crystal & space group & case & functional & result \\
\hline
CGe$_7$ & #25 & - & DFT-r2SCAN & formation energy 0.27 eV per atom \\
K$_2$PdH$_6$ & #225 & keeping the Rb$_2$PdH$_6$ lattice & HSE03 & computed band gap 4.30 eV \\